First-principles data

ωB97M-V//ωB97X-D3(BJ) predicts that the gas-phase dissociation AsCl2(NHMe) → AsCl(NHMe) + Cl (remark: not checked against measurements) has a bond dissociation energy at 0 K of 3.34 eV.